First-principles data

Calculations on the (101̄1) facet of KSnF₃ [R3̄, rhombohedral] (slab thickness = 10.7 Å) with DFT (r2SCAN) yield an E_vac − E_VBM of 5.24 eV.
With r2SCAN-L, we obtain for CoPtO₃ [Cmmm, orthorhombic] (remark: doubtful: it includes the strain energy of another functional's geometry) a heat of formation of -0.83 eV/atom.
With rev-vdW-DF2, we obtain for Ta replacing Hf (Ta_Hf) in Hf₂Ge [I4/mcm, tetragonal] (site fraction 1/16) (remark: doubtful: it includes the strain energy of another functional's geometry) a ΔE_sub of 0.53 eV.
With DFT (r2SCAN), we obtain for a neutral Ni-site vacancy (V_Ni) (13-fold site) in PtNi₃Si₂ [P4mm, tetragonal] (24-atom supercell, elemental reference states) a formation enthalpy of 1.13 eV.
With r2SCAN+D4, we obtain for a neutral Ga antisite on the In site (Ga_In) (site 4 of 7) in In₇GaP₇Sb [Cm, monoclinic] (32-atom supercell, elemental reference states) (remark: doubtful: it includes the strain energy of another functional's geometry) a formation enthalpy of -0.30 eV.
With DFT-PBEsol, we obtain for In₆AlGa₃P₄As₆ [Pm, monoclinic] a heat of formation of -0.23 eV/atom.
With MACE-MPA-0 (machine-learned potential), we obtain for La replacing Lu (La_Lu) in β-Lu₂Si₂O₇ (site fraction 1/6) a ΔE_sub of 0.48 eV.
Calculations on Cu3SbTe3S [Cm] with DFT (LDA) yield an average DOS within approximately ±0.4 eV of the Fermi level of 0.458 states/eV per atom.
Calculations on Ni replacing Si (Ni_Si) (site 3 of 3) in La₂RhPt₃Si₄ [P4̄m2, tetragonal] (6.25% Ni substitution) with DFT-PBEsol (remark: doubtful: the average over energy may be far from the value at the Fermi level itself, and can even change the other way) yield an average DOS within approximately ±0.4 eV of the Fermi level of 0.516 states/eV per atom.
With AM05, we obtain for CaFe3O4 [Pm-3m] (remark: doubtful: it includes the strain energy of another functional's geometry) a heat of formation of -1.21 eV/atom.
With hybrid DFT (HSE06), we obtain for Si replacing In (Si_In) in La₃InGe [Fmmm, orthorhombic] (site fraction 1/6) an average DOS within approximately ±0.4 eV of the Fermi level of 0.647 states/eV per atom.
Calculations on Tl₂ReBr₆ [C2/m, monoclinic] with DFT (LDA) (remark: not the ground state) yield a net magnetic moment μ of 0.33 μ_B/atom.